DFT results

- GaAl4SbAs4 (Imm2): HLE17 hole mass (harmonic mean over directions) 0.362 m_e
- Ti2Ag (Cmcm, No. 63): optB86b-vdW net moment 0.08 μB/atom